Simulation summary

HSE06+D3 gives LiHgCdInS4 [P-1, triclinic] a volume of 22.5 Å³/atom.